r²SCAN+D3(BJ)-ATM predicts that a neutral In-on-P antisite (next to 1 Ga and 3 In) in In7GaP4As4 (Pmm2) (32-atom cell) has a theoretical HOMO-LUMO gap of 0.000 eV.
LDA gives a neutral arsenic-on-boron antisite defect (As_B) (site 2 of 2) in Ga4B2As5Sb (P3m1) (36-site supercell) a theoretical HOMO-LUMO gap of 0.000 eV.
PBEsol gives a neutral vacant gallium site (Va_Ga) (site 3 of 5) in AlGa5N4As2 (Cm) (36-site supercell) a theoretical HOMO-LUMO gap of 0.000 eV.
vdW-DF3-opt1 predicts that a neutral Sb vacancy in SrZnSbF (P4/nmm) (32-atom cell) has a theoretical HOMO-LUMO gap of 0.000 eV.